Computed values

## Au4 Ca3 Li4 Y1 (space group No. 8)
PET-MAD-S 1.6 (machine-learned potential) results
formation energy: -0.55 eV/atom

## Be3 Cd1 S3 Se1 (space group No. 25), uniaxial [100] strain of +3%
DFT (r2SCAN) results
lowest optical phonon at the zone centre (negative if imaginary): 69.47 cm⁻¹

## Au4 Pd1 Sr1 (space group No. 187)
DFT-PBEsol results
remark: without LO-TO splitting
highest zone-center phonon frequency: 197 cm-1

## Ba2 Mg2 Sb4 Sr1 (space group No. 12), fixed Ba$_2$SrMg$_2$As$_4$ cell
DFT (r2SCAN) results
lowest optical phonon at the zone centre (negative if imaginary): 74.33 cm⁻¹

## ordered GaP$_{0.25}$Sb$_{0.75}$ (space group No. 160)
DFT-PBEsol results
density of states within about 0.2 eV of the Fermi level: 0.047 states/eV per atom

## ordered Sn$_{0.5}$Ge$_{0.5}$O$_2$ (space group No. 65), biaxial ε$_∥$ = -1.5%, (001) plane
AM05 results
volume: 10.9 Å³/atom

## Hf1 Sn1 V1 (space group No. 139)
PET-MAD-S 1.6 (machine-learned potential) results
shear modulus (Hill average): 43.13 GPa
Young's modulus (Hill average): 115.5 GPa
elastic constant C11: 124.2 GPa
elastic constant C12: 105.3 GPa
elastic constant C13: 111.5 GPa
elastic constant C33: 208.5 GPa

## Br2 Cl2 Cs2 Pt1 (space group No. 25)
LAK results
formation energy: -1.63 eV/atom

## Au1 Ba1 O2 (space group No. 12)
hybrid DFT (HSE06) results
formation energy: -1.49 eV/atom

## F2 O1 S1 (space group No. 29)
DFT (LDA) results
remark: doubtful: it relaxed to a cell whose proportions differ from the given one's by over 8%
calculated band gap: 3.94 eV

## Al2 Ni1 Rh1 (space group No. 51)
DFT-PBEsol results
transverse speed of sound in a polycrystal: 3.051 km/s
elastic Debye temperature: 439.5 K

## Ge4 Pt4 S1 Te3 (space group No. 146)
PET-MAD-S 1.6 (machine-learned potential) results
transverse speed of sound in a polycrystal: 2.547 km/s
elastic Debye temperature: 310.8 K

## AgCuZnAl (space group F-43m)
PET-OMat-S (machine-learned potential) results
elastic constant C11: 99.50 GPa
elastic constant C12: 103.8 GPa
elastic constant C44: 53.28 GPa

## Au3 V4 (space group No. 191)
HISS results
volume: 15.5 Å³/atom

## Rh1 Ru3 Sn8 (space group No. 89), biaxial ε$_∥$ = -1%, (100) plane
MACE-MPA-0 (machine-learned potential) results
energy relative to the unstrained cell: 2.750 meV/atom
mean in-plane stress, positive in tension: -2.247 GPa

## Cs1 O2 Sb1 (space group No. 15)
AM05 results
volume: 24.3 Å³/atom

## Ca1 Mo1 Se4 (space group No. 88)
MS2 results
calculated band gap: 0.15 eV

## Bi1 F3 Fr2 H3 Rb1 (space group No. 42)
DFT-PBEsol results
mean electronic relative permittivity: 3.315
long-wavelength refractive index (mean over directions): 1.821

## B2 Ga1 N4 Sc1 (space group No. 65)
DFT (LDA) results
volume: 8.2 Å³/atom

## N3 Nb2 Ti1 (space group No. 186)
DFT-PBEsol results
density of states within about 0.4 eV of the Fermi level: 0.584 states/eV per atom
shear modulus (Hill average): 33.61 GPa
Young's modulus (Hill average): 96.09 GPa
elastic constant C11: 241.3 GPa
elastic constant C12: 197.5 GPa
elastic constant C13: 201.3 GPa

## N1 Ti1 Zr3 (space group No. 221)
LDA+SOC results
density of states within about 0.2 eV of the Fermi level: 1.015 states/eV per atom

## MgCdZn2S4 (space group P-42m), +2% biaxial strain in the (001) plane
DFT (LDA) results
calculated band gap: 1.65 eV

## D019 MoIr$_3$
DFT-PBEsol results
phonon-limited resistivity at 300 K: 13.6 μΩ cm

## Al1 As1 In1 Sb1 (space group No. 17)
rev-vdW-DF2 results
volume: 29.2 Å³/atom

## Cs2SrMg2S4 (space group C2/m)
DD-PBE0 results
calculated smallest direct gap: 4.633 eV

## Co3 Ni1 O4 Te4 (space group No. 107)
DFT-PBEsol results
density of states within about 0.4 eV of the Fermi level: 0.688 states/eV per atom
spin polarisation near the Fermi level: 1.19 %
highest zone-centre vibration of the computed cell: 606.5 cm⁻¹
largest spin moment on one atom: 0.802 μB

## Cd1 O6 Pt1 Sn2 (space group No. 65), uniaxial [001] strain of +1.5%
TM results
volume: 12.9 Å³/atom

## n = 3 Ruddlesden–Popper Sr$_4$Ti$_3$O$_{10}$, biaxial ε$_∥$ = -1.6%, (110) plane
DFT-PBEsol results
remark: without LO-TO splitting
highest zone-center phonon frequency: 776 cm-1

## Ca3Pd6Sn2Pb (space group C2/m)
hybrid DFT (HSE06) results
formation energy: -0.80 eV/atom

## Pb3Nb2O8 (space group R-3m), on the lattice of Ba3Nb2O8
hybrid DFT (HSE06) results
mean distance to the nearest neighbour: 1.971 Å
mean distance from the Pb site to its first shell of neighbours: 2.599 Å

## χ-WCo$_3$, uniaxial [0001] strain of -1%
DFT-PBEsol results
lowest optical phonon at the zone centre (negative if imaginary): 110.3 cm⁻¹

## Ag1 Sc1 Y1 Zn1 (space group No. 99)
DFT (r2SCAN) results
remark: doubtful
phonon-limited resistivity at 300 K: 40.9 μΩ cm